Q: What does DFT (PBE) give for Hg<sub>2</sub>SeTe (11-20) (space group R3m, no. 160) (9.1 Å film)?
A: The surface energy γ is 0.09 J m-2.

Task: estimate the DFT (PBEsol) result for the (001) surface of epsilon-Ti2N (space group P42/mnm) (6.0 Å film).
Answer: ⟨d<sub>NN</sub>⟩ 1.969 angstrom, vertical distance between the film's topmost and bottommost nuclei 4.483 angstrom and shortest interatomic contact 1.887 angstrom

Task: estimate the HSEsol result for TaVO<sub>5</sub> (100) (space group Pmn2<sub>1</sub>, no. 31) (5.6 Å film).
Answer: conduction band minimum below the vacuum level 4.54 eV

Task: estimate the PBE+D3(BJ) result for a sheet of HfSSe (space group P-3m1) (3 layers).
Answer: ⟨d<sub>NN</sub>⟩ 2.585 angstrom, thickness t measured between outermost atomic centres 14.91 angstrom and mean interlayer d-spacing 5.935 angstrom